{"compound": "TiTaC2", "space_group": "Pmmn, no. 59", "system": "uniaxial strain ε = +0.8% along [100]", "method": "r²SCAN+SOC", "computed band gap [eV]": 0.00}
{"compound": "GeSnSe4", "system": "freestanding sheet", "method": "HSE06+D3(BJ)", "computed band gap [eV]": 0.92}
{"compound": "RbScO2", "space_group": "P63/mmc, no. 194", "system": "-1.5% (0001) biaxial strain", "method": "PBE", "computed band gap [eV]": 3.43}
{"compound": "MgLu2S4", "space_group": "Fd-3m, no. 227", "system": "relaxed from I41/amd", "method": "mBJ", "computed band gap [eV]": 3.24}
{"compound": "zinc-blende AlP", "space_group": "F-43m, no. 216", "system": "uniaxial strain ε = +0.8% along [110]", "method": "LDA", "computed band gap [eV]": 1.40, "expt.": "unstrained AlP (F-43m): band gap = 2.45 eV (300 K)"}
{"compound": "WMoTe4", "space_group": "P-6m2, no. 187", "system": "+3% (0001) biaxial strain", "method": "WC", "computed band gap [eV]": 0.48}
{"compound": "Ca2GeO4", "space_group": "P21/c, no. 14", "system": "lattice parameters set to Ca2SiO4 values", "method": "PBE0", "computed band gap [eV]": 6.69}
{"compound": "MgY4ScOs2", "space_group": "R-3m, no. 166", "system": "at p = 1.5 GPa", "method": "PBEsol", "computed band gap [eV]": 0.00}
{"compound": "LaLuAl2O6", "space_group": "I-42m, no. 121", "system": "lattice parameters set to LaBiAl2O6 values", "method": "PBE", "computed band gap [eV]": 3.75}
{"compound": "Al4PAs3", "space_group": "Pc, no. 7", "method": "PBE0", "computed band gap [eV]": 2.81}
{"compound": "Na2TaNbO6", "space_group": "R3", "method": "HSE06@PBE", "computed band gap [eV]": 6.25}
{"compound": "In2GaAs3", "space_group": "I-4m2", "system": "on the lattice of In2GaP3", "method": "RPBE", "computed band gap [eV]": 0.60}
{"compound": "violarite (FeNi2S4)", "space_group": "Fd-3m, no. 227", "system": "-1.5% (111) biaxial strain", "method": "PBEsol", "computed band gap [eV]": 0.00}
{"compound": "SnGe3Se2Te2", "space_group": "Pm, no. 6", "method": "HSE06@PBE", "computed band gap [eV]": 0.86}
{"compound": "WCo3", "space_group": "Pmmm", "system": "spins alternating (110) planes", "method": "PBE", "computed band gap [eV]": 0.00}
{"compound": "CdCl2", "system": "freestanding sheet", "method": "HSE06", "computed band gap [eV]": 5.26}